Computed values

crystal & symmetry & system & theory & remark & defect formation energy [eV] \\
\hline
LaTaO4 (lanthanum orthotantalate) & Cmc21 & H_i (q = 0) defect, 24-atom supercell, elemental reference states & DFT-PBE & doubtful: it includes the strain energy of another functional's geometry & 1.9 \\
ordered Ge0.5Si0.5O2 & Pc & V_O (q = 0) defect (site 4 of 4), 24-atom supercell, elemental reference states & DFT-PBEsol & - & 4.0 \\